Computed values

## Ni3Fe2Mn (P4/nmm), (101) face, 9.9-Å-thick slab
MEAM (force field) results
γ_surf: 2.2 J m-2